First-principles data

We ran r²SCAN on a boron substitutional on magnesium next to a missing oxygen atom in MgO (charge +3, atom: B with 3 O at 1.40 to 1.41 Å and 3 Mg at 2.45 to 2.46 Å, part of the defect) and found that its net Bader charge on B in the ground state is 2.33 e.

We ran r²SCAN on an oxygen substitutional on nitrogen next to a silicon substitutional on boron in zinc-blende BN (charge 0) and found that its Bader charge of one B atom 1.9 Å from the defect center (lower value of the 2 types at that distance) is 1.05 e, its average Bader charge of 2 B atoms 1.9 Å from the defect center (higher-valued of 2 types at that distance) is 2.25 e, its q_Bader(N) for one atom 2.0 Å from the defect center is -2.21 e, its N Bader charge averaged over 2 atoms located 2.3 Å from the center of the defect is -2.26 e, its N Bader charge averaged over 4 atoms located 2.6 Å from the center of the defect is -2.19 e and its q_Bader(N) for one atom 2.8 Å from the defect center is -2.24 e.